First-principles data

Formula & Symmetry & Case & Method & Remark & Result \\
\hline
the reaction Al(C2H5)3* + ScCl3* → Al(C2H5)3Cl* + ScCl2* on Al/Sc-terminated Al3Sc(111) & - & - & harmonic transition-state theory on r2SCAN+rVV10//rev-vdW-DF2 & the same calculation in rev-vdW-DF2 missed its lab check on barriers; the saddle is only one stage's, and another may be higher; DFT didn't follow the whole path & log10 of the forward rate constant in s⁻¹ at 200 °C, per site at unit coverages -3.1; log10 of the forward rate constant in s⁻¹ at 300 °C, per site at unit coverages -0.5; log10 of the forward rate constant in s⁻¹ at 400 °C, per site at unit coverages 1.3; lg(k$_{rev}$/s⁻¹) at 300 °C, site-normalised, unit coverages 9.2 \\
amorphous Si$_{3}$N$_{4}$ with surface densities of 4.3 NH$_{2}$ and 4.3 NH per nm² & - & reaction RuO4 → RuO4* (in which the surface's Si-N bond parts) at a full inhibitor layer of benzotriazole (bound by benzotriazole + NH2* → C6H4N3* + NH3; 3.4 per nm²), less one molecule per cell,, lateral cell area 1.16 nm², under 10 Pa of gas & transition-state theory on HSE06-D3(BJ)//r2SCAN+rVV10 & not checked against measurements; from a constrained structure, not a true saddle; its edge-sharing tetrahedra may be unusually reactive; one patch of a glass that a learned potential made; the slab has a lower form; with estimated vibrations & log10 of the surface reaction rate constant relative to the adsorbed state, k in s⁻¹, T = 250 °C -25.9 \\
Mg5Ga2 & Ibam & r2SCAN structure, axes c < a < b & r2SCAN & - & product of bulk resistivity and electron mean free path for current along a, with constant mean free path 16.2 ×10⁻¹⁶ Ω m²; b-axis ρ₀λ figure of merit in the constant-mean-free-path approximation 14.8 ×10⁻¹⁶ Ω m²; c-axis ρ₀λ figure of merit in the constant-mean-free-path approximation 15.8 ×10⁻¹⁶ Ω m²; resistivity × mean free path (constant MFP, based on direction-averaged conductivity) 15.6 ×10⁻¹⁶ Ω m² \\
reaction AlH(iPr-amd)* → Al(iPr-amd)* + H* on Co(0001) & - & iPr-amd: N,N'-diisopropylacetamidinate & optB88-vdW//rev-vdW-DF2 & the same calculation in rev-vdW-DF2 missed its lab check & energy barrier for the surface reaction from the adsorbed initial state 0.24 eV \\